[PET-OMat-S (machine-learned potential)] WVGe in P4/nmm: heat of formation = 0.0 eV per atom
[PBEsol] MoTi5 in P-3m1: heat of formation = 0.0 eV per atom
[LDA] ScInPbCl6 in P312 (remark: doubtful: it includes the strain energy of another functional's geometry): heat of formation = -1.7 eV per atom
[r2SCAN] InGaS2Se in Cm: heat of formation = -0.7 eV per atom
[PET-OMat-S (machine-learned potential)] Ni5RuSi6 in Pmm2 (remark: doubtful: it relaxed to a cell whose proportions differ from the given one's by over 8%): heat of formation = -0.5 eV per atom
[TM] AlCuNiSc in P-3m1 (remark: doubtful: it includes the strain energy of another functional's geometry): heat of formation = -0.4 eV per atom
[r2SCAN+rVV10] TaTi3Se8 in P-3m1: heat of formation = -1.2 eV per atom
[HSE06] TiK2Br4I2 in C2/m: heat of formation = -1.5 eV per atom
[vdW-DF-C09] ZrHfC2 in P4/mmm: heat of formation = -1.1 eV per atom
[BLYP] SnFe4Ti3 in P4/mmm (remark: doubtful: it includes the strain energy of another functional's geometry): heat of formation = -0.2 eV per atom
[RPA@r2SCAN] RuTa in Imma: heat of formation = -0.3 eV per atom
[SevenNet-0+D3(BJ) (machine-learned potential)] TiHf4S5Se5 in P3m1: heat of formation = -1.5 eV per atom